First-principles data

Ag2BeSnS4 [I-4] by r2SCAN+rVV10 -> volume 20.9 Å³ per atom